First-principles data

Task: estimate the r²SCAN result for SrPbO3 (P-1).
Answer: bulk modulus K 65 GPa

Q: What does r2SCAN+rVV10 give for La4NiSn8 (Pmm2)?
A: The bulk modulus K is 61 GPa.